Within ωB97X-D3(BJ), gaseous Y(MeCp)2 (name: bis(methylcyclopentadienyl)yttrium) is found to have a stockholder (Hirshfeld) charge on Y of 0.32 e, a Hirshfeld charge on each methylcyclopentadienyl ligand of -0.16 e, an integrated spin density on the Y atom (Hirshfeld partitioning) of 0.83 and a Hirshfeld spin population on each methylcyclopentadienyl ligand of 0.08.
gaseous YCl3(NH3) (name: amminetrichloroyttrium) was studied in ωB97X-D3(BJ), where its stockholder (Hirshfeld) charge on Y equals 0.67 e, its partial charge per Cl atom (Hirshfeld) equals -0.32 e and its net charge on the ammine ligand from Hirshfeld population analysis equals 0.30 e.
Within ωB97X-D3(BJ), gaseous YCl3(NHMe2)⁺ (doublet, in loosely held pieces, cation of: trichloro(dimethylamine)yttrium) is found to have a stockholder (Hirshfeld) charge on Y of 0.91 e, a least positive Hirshfeld charge at a single Cl center of -0.26 e, a maximum Cl partial atomic charge (Hirshfeld) of -0.24 e, an integrated spin density on the Y atom (Hirshfeld partitioning) of 0.00, a minimum Hirshfeld atomic spin population ρs(Cl) of 0.00 and a highest Cl Hirshfeld spin population of 0.01.
gaseous Y(iPr-fmd)2⁺ (singlet, cation of: bis(N,N'-diisopropylformamidinato)yttrium) was studied in ωB97X-D3(BJ), where its stockholder (Hirshfeld) charge on Y equals 0.94 e and its Hirshfeld charge on each N,N'-diisopropylformamidinato ligand equals 0.03 e.
gaseous YCl2(OMe) (name: dichloro(methoxo)yttrium) was studied in ωB97X-D3(BJ), where its stockholder (Hirshfeld) charge on Y equals 0.92 e, its partial charge per Cl atom (Hirshfeld) equals -0.33 e and its Hirshfeld charge on the methoxy ligand equals -0.27 e.
gaseous Y(MeCp)2⁻ (singlet, anion of: bis(methylcyclopentadienyl)yttrium) was studied in ωB97X-D3(BJ), where its stockholder (Hirshfeld) charge on Y equals -0.06 e and its Hirshfeld charge on each methylcyclopentadienyl ligand equals -0.47 e.
gaseous YCl2(NEtMe)⁻ (doublet, anion of: dichloro(ethylmethylamido)yttrium) was studied in ωB97X-D3(BJ), where its stockholder (Hirshfeld) charge on Y equals 0.19 e, its partial charge per Cl atom (Hirshfeld) equals -0.40 e, its Hirshfeld charge on the NEtMe ligand equals -0.39 e, its integrated spin density on the Y atom (Hirshfeld partitioning) equals 0.91, its Hirshfeld spin population ρ_spin of each Cl equals 0.02 and its Hirshfeld fragment spin of the N-ethyl-N-methylamido moiety equals 0.06.
Within ωB97X-D3(BJ), gaseous YOBr⁺ (doublet, cation of: bromooxoyttrium) is found to have a stockholder (Hirshfeld) charge on Y of 1.33 e, a stockholder (Hirshfeld) charge on O of -0.24 e, a stockholder (Hirshfeld) charge on Br of -0.10 e, an integrated spin density on the Y atom (Hirshfeld partitioning) of 0.04, an integrated spin density on the O atom (Hirshfeld partitioning) of 0.93 and an integrated spin density on the Br atom (Hirshfeld partitioning) of 0.03.
gaseous YH(vinyl)2⁺ (doublet, rearranged, cation of: hydridodivinylyttrium) was studied in ωB97X-D3(BJ), where its stockholder (Hirshfeld) charge on Y equals 1.05 e and its integrated spin density on the Y atom (Hirshfeld partitioning) equals 0.31.
gaseous YFCl2 (name: dichlorofluoroyttrium) was studied in ωB97X-D3(BJ), where its stockholder (Hirshfeld) charge on Y equals 0.97 e, its stockholder (Hirshfeld) charge on F equals -0.35 e and its partial charge per Cl atom (Hirshfeld) equals -0.31 e.
Within ωB97X-D3(BJ), gaseous Y(NH2)3⁻ (doublet, anion of: triamidoyttrium) is found to have a stockholder (Hirshfeld) charge on Y of 0.12 e, a Hirshfeld q(NH2) per ligand of -0.37 e, an integrated spin density on the Y atom (Hirshfeld partitioning) of 0.91 and a Hirshfeld α − β electron population on each amido ligand of 0.03.
Within ωB97X-D3(BJ), gaseous YI⁺ (doublet, cation of: yttrium monoiodide) is found to have a stockholder (Hirshfeld) charge on Y of 1.02 e, a stockholder (Hirshfeld) charge on I of -0.02 e, an integrated spin density on the Y atom (Hirshfeld partitioning) of 0.97 and an integrated spin density on the I atom (Hirshfeld partitioning) of 0.03.
gaseous YCl3(OH2)⁺ (doublet, cation of: aquatrichloroyttrium) was studied in ωB97X-D3(BJ), where its stockholder (Hirshfeld) charge on Y equals 0.90 e, its least positive Hirshfeld charge at a single Cl center equals -0.21 e, its maximum Cl partial atomic charge (Hirshfeld) equals 0.00 e, its Hirshfeld charge on the aqua ligand equals 0.33 e, its integrated spin density on the Y atom (Hirshfeld partitioning) equals 0.01 and its minimum Hirshfeld atomic spin population ρs(Cl) equals 0.00.
Within ωB97X-D3(BJ), gaseous Y(OMe)3⁻ (doublet, anion of: trimethoxoyttrium) is found to have a stockholder (Hirshfeld) charge on Y of 0.26 e, a partial charge on each coordinated methoxy group in the Hirshfeld scheme of -0.42 e, an integrated spin density on the Y atom (Hirshfeld partitioning) of 0.93 and a spin population per OMe ligand (Hirshfeld) of 0.02.
Within ωB97X-D3(BJ), gaseous YCl3(PH3)⁺ (doublet, cation of: trichloro(phosphine)yttrium) is found to have a stockholder (Hirshfeld) charge on Y of 0.92 e, a partial charge per Cl atom (Hirshfeld) of -0.16 e, a Hirshfeld charge of the phosphine ligand of 0.55 e, an integrated spin density on the Y atom (Hirshfeld partitioning) of 0.02, a Hirshfeld spin population ρ_spin of each Cl of 0.13 and a Hirshfeld spin population (Nα − Nβ) of the phosphine moiety of 0.58.
Within ωB97X-D3(BJ), gaseous Y(SH)⁺ (doublet, cation of: (sulfanyl)yttrium) is found to have a stockholder (Hirshfeld) charge on Y of 1.08 e, a net charge on the sulfhydryl group from Hirshfeld population analysis of -0.08 e, an integrated spin density on the Y atom (Hirshfeld partitioning) of 0.97 and a Hirshfeld spin population on the sulfanyl ligand of 0.03.
gaseous YOF⁺ (doublet, cation of: fluorooxoyttrium) was studied in ωB97X-D3(BJ), where its stockholder (Hirshfeld) charge on Y equals 1.52 e, its stockholder (Hirshfeld) charge on O equals -0.24 e, its stockholder (Hirshfeld) charge on F equals -0.28 e, its integrated spin density on the Y atom (Hirshfeld partitioning) equals 0.05, its integrated spin density on the O atom (Hirshfeld partitioning) equals 0.94 and its integrated spin density on the F atom (Hirshfeld partitioning) equals 0.01.
gaseous YF2⁻ (singlet, anion of: yttrium difluoride) was studied in ωB97X-D3(BJ), where its stockholder (Hirshfeld) charge on Y equals -0.18 e and its partial charge per F atom (Hirshfeld) equals -0.41 e.
gaseous Y(OH) (name: hydroxoyttrium) was studied in ωB97X-D3(BJ), where its stockholder (Hirshfeld) charge on Y equals 0.27 e and its Hirshfeld (stockholder) charge of coordinated OH equals -0.27 e.
Within ωB97X-D3(BJ), gaseous YCl3(PH3) (name: trichloro(phosphine)yttrium) is found to have a stockholder (Hirshfeld) charge on Y of 0.63 e, a partial charge per Cl atom (Hirshfeld) of -0.31 e and a Hirshfeld charge of the phosphine ligand of 0.30 e.
Within ωB97X-D3(BJ), gaseous YCl2(OiPr)⁺ (doublet, cation of: dichloro(isopropoxo)yttrium) is found to have a stockholder (Hirshfeld) charge on Y of 1.02 e, a partial charge per Cl atom (Hirshfeld) of -0.21 e, a q_Hirshfeld(OiPr) of 0.41 e, an integrated spin density on the Y atom (Hirshfeld partitioning) of 0.01, a Hirshfeld spin population ρ_spin of each Cl of 0.01 and a Hirshfeld spin population of the OiPr group of 0.97.
Within ωB97X-D3(BJ), gaseous YFCl2⁻ (doublet, anion of: dichlorofluoroyttrium) is found to have a stockholder (Hirshfeld) charge on Y of 0.21 e, a stockholder (Hirshfeld) charge on F of -0.40 e, a partial charge per Cl atom (Hirshfeld) of -0.41 e, an integrated spin density on the Y atom (Hirshfeld partitioning) of 0.95, an integrated spin density on the F atom (Hirshfeld partitioning) of 0.01 and a Hirshfeld spin population ρ_spin of each Cl of 0.02.
Within ωB97X-D3(BJ), gaseous YH2(NH2)⁻ (doublet, anion of: amidodihydridoyttrium) is found to have a stockholder (Hirshfeld) charge on Y of -0.03 e, a Hirshfeld charge of each terminal hydrogen attached directly to the central yttrium of -0.31 e, a Hirshfeld charge on the NH2 ligand of -0.35 e, an integrated spin density on the Y atom (Hirshfeld partitioning) of 0.95, a Hirshfeld atomic spin population of each lone hydrogen atom on the central yttrium of 0.01 and a Hirshfeld spin on NH2 of 0.02.